The reaction Si-O + H2 → Si-H + H-O of one molecule with one Si-O bond in OSG (SiCOH) with a Si-CH₂-Si to Si-O-Si ratio of 1:3 (Si₃₂C₁₆O₄₈H₃₂ cell) (at one 1.62 Å bond picked as typical, with the attacked Si bonded to 3 O and 1 C, and the leaving O to 2 Si at an angle of 138° to the bond) was studied in r2SCAN on r2SCAN+rVV10 geometries (remark: barely checked against measurements; the glass is a bond-switching model; probably about 0.2 eV too low, to judge by coupled cluster on molecules), where its transition-state energy (relative to the free gas and the empty glass) equals 2.99 eV and its activation barrier (from the molecule's lowest state beside the bond) equals 2.92 eV.